First-principles data

At the PET-OMAD-S (machine-learned potential) level, Lu3Ag2Al [P-3m1, No. 164] shows a cell volume per atom of 21.6 A^3/atom.
According to LDA, Ni2CuAl [Fmmm, No. 69] has a cell volume per atom of 10.8 A^3/atom.
According to PBEsol, In4PAsSb2 [Pmm2, No. 25] (under biaxial strain of +1% in the (001) plane) has a strain energy per atom of 1.255 meV atom⁻¹ and an average in-plane stress (σ_xx + σ_yy)/2 (tensile > 0) of 0.652 GPa.
According to r2SCANh, Ba3As2P4N8O6 [P-1, No. 2] (under uniaxial strain of -2.4% in the [001] direction) has a cell volume per atom of 13.5 A^3/atom.
At the HSE06+D3(BJ) level, WPtMo2S8 [P-6m2, No. 187] shows a calculated bandgap of 0.00 eV.
At the r2SCAN+D3(BJ) level, SrZnAsI [R-3m, No. 166] shows a wavenumber of the lowest-lying optical phonon at the Brillouin zone centre (negative if imaginary) of 27.94 cm^-1.
At the HSE06 level, Hf2InC [R-3m, No. 166] (remark: doubtful: it includes the strain energy of another functional's geometry) shows a heat of formation of -0.79 eV/atom.
At the r2SCAN+D3(BJ) level, LiO8 [Cm, No. 8] (remark: doubtful: the cells may differ in a second way, such as a distortion that only some of them made, so their differences needn't come from the stated change) shows a D(E) averaged from about 0.2 eV below to about 0.2 eV above E_F of 0.271 states/eV per atom.